Within PBEsol+U, TaSbO<sub>5</sub> [I4mm, No. 107] (remark: doubtful) is found to have a direction-averaged hole mass m<sub>h</sub> (harmonic mean) of 1.488 mₑ.
wurtzite GaP [P63mc] (+3% biaxial strain in the (0001) plane) was studied in PBEsol, where its E<sub>strain</sub> equals 21.30 meV per atom and its mean in-plane stress σ<sub>∥</sub> (positive = tensile) equals 5.191 GPa.